DFT results

lithium scandate (LiScO2) (No. 92) by r2SCAN meta-GGA => energy of formation -3.1 eV per atom
B1 Ba1 Cu1 La1 O5 (No. 100) by SevenNet-l3i5 (machine-learned potential) => energy of formation -2.5 eV per atom
La2Ni2In (P4/mbm) by DFT (PBEsol) => energy of formation -0.4 eV per atom
ordered Hf0.25Zr0.75AlN2 (No. 164) by DFT (PBEsol) (remark: doubtful: it includes the strain energy of another functional's geometry) => energy of formation -1.5 eV per atom